{"formula": "O3 adsorbed on TiN(111), with a full layer of O in the places of the next N, and H on one O in three", "case": "coverage 1.08 per nm², reacted: split into O (on Ti) and O2 (on Ti), 1 O-O bond opened", "xc": "vdW-DF2", "remark": "not checked against measurements; an idealized termination; other products may be lower", "reactive adsorption energy relative to the gas-phase molecule (negative = exothermic) [eV]": -8.68}
{"formula": "trisilylamine adsorbed on bare monoclinic HfO2(-111)", "case": "coverage 0.76 per nm², reacted: split into SiH3 (on O) and Si2NH6 (on Hf), 1 Si-N bond opened", "xc": "RPBE-D3//r²SCAN+rVV10", "remark": "not checked against measurements; other products may be lower", "reactive adsorption energy relative to the gas-phase molecule (negative = exothermic) [eV]": -2.15}
{"formula": "adsorption of MoO₂Cl₂ on fluorinated anatase TiO₂(101) bearing 5.2 terminal and 5.2 bridging F per nm²", "case": "coverage 0.86 per nm², reacted: MoO2FCl2 (with F from the surface, on F and Ti)", "xc": "ωB97M-V//r²SCAN+rVV10", "remark": "not checked against measurements; other products may be lower", "reactive adsorption energy relative to the gas-phase molecule (negative = exothermic) [eV]": -0.41}
{"formula": "NF3 adsorbed on bare Si(100), with buckled dimers (p(2×2))", "case": "coverage 0.85 per nm², reacted: split into N (on Si) and 3 × F (on Si), 3 F-N bonds opened", "xc": "RPBE-D3//r²SCAN+rVV10", "remark": "the same calculation in r2SCAN+rVV10 missed its lab check; other products may be lower", "reactive adsorption energy relative to the gas-phase molecule (negative = exothermic) [eV]": -11.88}